Task: estimate the r2SCAN result for Cu<sub>2</sub>BaSi<sub>2</sub> (space group #139).
Answer: volumetric mass density 5.65 g cm⁻³, energy above the convex hull of competing phases 94 meV atom⁻¹, cohesive energy 4.09 eV/atom and D(E<sub>F</sub>) 0.39 per eV per atom

Q: What does r2SCAN give for AlNi<sub>2</sub>Ho<sub>2</sub>B<sub>6</sub> (space group #65)?
A: The volumetric mass density is 7.61 g cm⁻³, the energy above the convex hull of competing phases is 12 meV atom⁻¹ and the D(E<sub>F</sub>) is 0.34 per eV per atom.